DFT results

DFT-LDA run on AlB2N3 (Cm), neutral N vacancy (next to 1 B), 30-atom cell finished: net spin moment of the cell = 1 μB, largest spin moment on one atom = 0.055 μB